Simulation summary

crystal & symmetry & system & method & binding energy of one added O atom [eV] & volume that one added O atom takes up [Å³] & change of the cell's net moment with one O atom added [μB] \\
\hline
KNaZnO2 & C2/c & interstitial O & DFT (r2SCAN) & 0.00 & 11.6 & 0.00 \\